DFT results

crystal  symmetry  system  theory  computed band gap Eg [eV]  expt.
MnPrSi  P4/nmm, No. 129  -  hybrid DFT (HSE06)  0.00  -
TiZr2HfO8  I-42m, No. 121  -1% biaxial strain in the (001) plane  HSEsol  5.27  -
In3Ca  Pm-3m, No. 221  -  HSEsol  0.00  -
2H-copper aluminum oxide  -  +2% biaxial strain in the (11-20) plane, other dimensions held  hybrid DFT (HSE06)  3.23  -
ordered In0.75Ga0.25Sb  R3m, No. 160  -  HLE17  0.00  -
Sn2Pb3S3Se2  R3m, No. 160  at 2 GPa  hybrid DFT (HSE06)  0.23  -
Ag3K3P2  R-3m, No. 166  -  DFT (LDA)  0.98  -
ordered In0.5Al0.5N  R-3m, No. 166  at 6 GPa  hybrid DFT (HSE06)  3.37  In0.5Al0.5N (alloy, wurtzite, P63mc): optical gap 2.56 eV (film, sputtered on sapphire, degenerate n-type 10^20-10^21 cm-3, Burstein-Moss shifted)
wurtzite aluminum nitride  P63mc, No. 186  -1% uniaxial strain along [0001]  DD-r2SCANH  6.67  unstrained AlN (adamantine, P63mc): band gap 6.2 eV (300 K)
Rh2BaAs  R-3m, No. 166  -  DFT (r2SCAN)  0.00  -
Pd3Na2Se4  Fmmm, No. 69  -  hybrid DFT (HSE06)  0.99  -
ramsdellite TiO2  Pnma  -1.2% biaxial strain in the (100) plane  DD-RSH-CAM  5.26  unstrained TiO2 (phase not stated): band gap 3.0 eV (298 K)
KRbAuBr3Cl  Pm  -  hybrid DFT (HSE06)  0.00  -
CuNi2Zr  I4/mmm, No. 139  -  hybrid DFT (HSE06)  0.00  -
AlBN2  P-4m2  at 2.5 GPa  DFT (PBEsol)  2.94  -
Zn2SrAs2  P-3m1, No. 164  -  GW (G₀W₀@PBE)  0.92  -